crystal, symmetry, functional, magnitude of e²qQ/h at the Hf site [MHz], highest Hf NQR frequency [MHz], tungsten electric field gradient (Vzz) [×10²¹ V/m²], tungsten electric field gradient (EFG) asymmetry parameter
rhombohedral W₃HfRb₂O₁₂, #166, r²SCAN, 293, 62.7, -27.0, 0.30